| crystal | case | method | remark | result |
|---|---|---|---|---|
| H-terminated Si(001)-(2×1) | reaction H* + H* → H2(g) (recombinative desorption) with one atom from each of two neighbouring top atoms that aren't dimerised (GeH-H and GeH-H), 2.36 nm² cell | transition-state theory on rev-vdW-DF2//r2SCAN+rVV10 | r2SCAN+rVV10 missed its lab check on barriers; a lower path may exist | log10 of the rate constant of crossing the barrier in s⁻¹ (400 °C) 0.8; log10 of the rate constant of crossing the barrier in s⁻¹ (600 °C) 4.2; log10 of the rate constant of crossing the barrier in s⁻¹ (800 °C) 6.4; log10 of the rate constant of crossing the barrier in s⁻¹ (1000 °C) 7.9 |
| α-cristobalite SiO2(101) with 4.9 single silanols per nm² | reaction O-HfCl2(OH)* + H2O → O-HfCl(OH)2* + HCl (co-reactant's ligand exchange; following O-H* + HfCl4 → O-HfCl3* + HCl and then O-HfCl3* + H2O → O-HfCl2(OH)* + HCl; the grafted Hf is bonded to one O and one OH of the surface), 1.63 nm² cell | transition-state theory on RPBE//r2SCAN+rVV10 | r2SCAN+rVV10 missed its lab check on barriers; the products lie above the transition state | log10 of the rate constant of crossing the barrier in s⁻¹ (from the adsorbed state, 300 °C) 7.2; log10 of the rate constant of crossing the barrier in s⁻¹ (from the adsorbed state, 400 °C) 8.3 |